First-principles data

formula; space group; system; functional; remark; γ_surf [J m-2]
orthorhombic Sn2CaO4(103) slab; Imma, no. 74; -; DFT (r2SCAN); -; 0.70
monoclinic SnZn2Sb2(911) slab; C2/m, no. 12; -; r2SCAN+rVV10; -; 0.64
tetragonal WNbO4(211) slab; I41md, no. 109; -; DFT (r2SCAN); -; 1.55
triclinic Fe5Zn4CsS12(010) slab; P1, no. 1; -; DFT (r2SCAN); may be polar; 0.47
Sb2As2Se3; R-3m; (0001) surface; r2SCAN+rVV10; -; 0.20
hexagonal Mn3YB2(11-20) slab; P6/mmm, no. 191; -; DFT (r2SCAN); -; 2.14
Li2Hf2IrPtAlSn; I212121; (102) surface; DFT (r2SCAN); -; 1.79
tetragonal BiLi3O4(100) slab; P42/mnm, no. 136; -; DFT (r2SCAN); -; 0.71